DFT results

Task: estimate the DFT (r2SCAN) result for CdNaGe in Imm2.
Answer: mean Bader basin volume V_Bader of Na 9.5 Å3, mean Bader basin volume V_Bader of Cd 28.0 Å3 and mean Bader basin volume V_Bader of Ge 29.7 Å3

Q: What does r2SCAN+rVV10 give for ZrU3K4S8 in R-3m?
A: The mean Bader basin volume V_Bader of K is 20.4 Å3, the mean Bader basin volume V_Bader of U is 21.2 Å3, the mean Bader basin volume V_Bader of Zr is 14.5 Å3 and the mean Bader basin volume V_Bader of S is 30.8 Å3.

Q: What does r2SCAN+rVV10 give for Al2PuK2Sb4 in C2/m?
A: The mean Bader basin volume V_Bader of K is 22.8 Å3, the mean Bader basin volume V_Bader of Pu is 23.0 Å3, the mean Bader basin volume V_Bader of Al is 10.9 Å3 and the mean Bader basin volume V_Bader of Sb is 48.4 Å3.

Task: estimate the DFT (r2SCAN) result for Ni6Fe2W in C2/m.
Answer: mean Bader basin volume V_Bader of W 13.8 Å3, mean Bader basin volume V_Bader of Fe 10.4 Å3 and mean Bader basin volume V_Bader of Ni 11.2 Å3

Task: estimate the r2SCAN+rVV10 result for BaAs3 in C2/m.
Answer: mean Bader basin volume V_Bader of Ba 27.2 Å3 and mean Bader basin volume V_Bader of As 27.5 Å3

Task: estimate the r2SCAN+rVV10 result for InTeO3F in P2_1/c.
Answer: mean Bader basin volume V_Bader of In 11.7 Å3, mean Bader basin volume V_Bader of Te 17.5 Å3, mean Bader basin volume V_Bader of O 13.9 Å3 and mean Bader basin volume V_Bader of F 14.7 Å3

Q: What does r2SCAN+rVV10 give for VTi3Te8 in R-3m?
A: The mean Bader basin volume V_Bader of Ti is 10.8 Å3, the mean Bader basin volume V_Bader of V is 11.7 Å3 and the mean Bader basin volume V_Bader of Te is 36.3 Å3.

Task: estimate the r2SCAN+rVV10 result for stannite-type SnHgCu2Te4.
Answer: mean Bader basin volume V_Bader of Cu 17.2 Å3, mean Bader basin volume V_Bader of Hg 29.1 Å3, mean Bader basin volume V_Bader of Sn 26.7 Å3 and mean Bader basin volume V_Bader of Te 37.0 Å3

Q: What does r2SCAN+rVV10 give for BPS4 in I222?
A: The mean Bader basin volume V_Bader of B is 3.7 Å3, the mean Bader basin volume V_Bader of P is 10.5 Å3 and the mean Bader basin volume V_Bader of S is 29.0 Å3.

Task: estimate the DFT (r2SCAN) result for InAg3La3 in C2/m.
Answer: mean Bader basin volume V_Bader of La 27.2 Å3, mean Bader basin volume V_Bader of Ag 29.5 Å3 and mean Bader basin volume V_Bader of In 27.0 Å3

Q: What does DFT (r2SCAN) give for SnZnPt6Ba2 in C2/m?
A: The mean Bader basin volume V_Bader of Ba is 25.9 Å3, the mean Bader basin volume V_Bader of Pt is 24.0 Å3, the mean Bader basin volume V_Bader of Zn is 14.0 Å3 and the mean Bader basin volume V_Bader of Sn is 19.6 Å3.

Task: estimate the DFT (r2SCAN) result for Y2Co5B4 in Fmmm.
Answer: mean Bader basin volume V_Bader of Y 13.6 Å3, mean Bader basin volume V_Bader of Co 11.8 Å3 and mean Bader basin volume V_Bader of B 9.2 Å3